First-principles data

[r²SCAN] Ba₃SiO (Pnma): net magnetization = 0.0 μB per atom
[r²SCAN] UPt₂ intermetallic (I4/mmm): net magnetization = 0.0 μB per atom
[r²SCAN] gadolinium bismuth gold oxide (GdBi₂AuO₆) (P2/m): net magnetization = 0.0 μB per atom
[r²SCAN] TbNi2B2C (I4/mmm) (remark: 4f moments left out): net magnetization = 0.0 μB per atom
[HSE06+D3] BeGaAsI (I-4m2): net magnetization = 0.0 μB per atom
[r²SCAN] lithium niobium selenide (LiNb₂Se₄) (Pnnm): net magnetization = 0.0 μB per atom
[r²SCAN] Er₄Cu(C₂O₄)₂(HPO₃)₄(OH)·7H₂O (P1) (remark: 4f moments left out): net magnetization = 0.0 μB per atom
[r²SCAN] indium tantalum sulfide (InTaS₂) (P6̄m2): net magnetization = 0.0 μB per atom
[r2SCAN+rVV10] LiIr intermetallic (P6₃/mmc): net magnetization = 0.0 μB per atom
[r²SCAN] Cs₂KPd₂ intermetallic (R3̄): net magnetization = 0.0 μB per atom
[PBEsol] lanthanum iridium indium silicide (La₃Ir₂In₂Si₂) (P4̄m2): net magnetization = 0.0 μB per atom
[rev-vdW-DF2] ZrSeS2 (P21/m): net magnetization = 0.0 μB per atom
[r2SCAN+rVV10] UNbO₅F (P1̄): net magnetization = 0.0 μB per atom
[PBE] BaLaPt (Cmcm): net magnetization = 0.0 μB per atom
[r²SCAN] ordered Ga₀.₉₃₇₅Al₀.₀₆₂₅O₂H (Pm): net magnetization = 0.0 μB per atom
[r²SCAN] HoNi4As2 (P42/mnm) (remark: 4f moments left out): net magnetization = 0.0 μB per atom
[r2SCAN+rVV10] nickel palladium oxide (NiPdO₄) (Fdd2): net magnetization = 0.0 μB per atom
[HSE06+D3] CuI (Pnma): net magnetization = 0.0 μB per atom
[PBE] AcPt intermetallic (Pm3̄m): net magnetization = 0.0 μB per atom
[r²SCAN] Ca₃Cu₇Al₂ intermetallic (R3̄m): net magnetization = 0.0 μB per atom
[r²SCAN] TaIrPd2 (R-3m): net magnetization = 0.0 μB per atom
[r²SCAN] YbRhIn₂ intermetallic (Cmcm): net magnetization = 0.0 μB per atom
[PBEsol] sodium technetium rhodium phosphide (NaTc₃Rh₃P₄) (P6̄m2): net magnetization = 0.0 μB per atom
[PBE] yttrium cobalt ruthenium boride (Y₂Co₃Ru₂B₄) (Fmmm): net magnetization = 0.0 μB per atom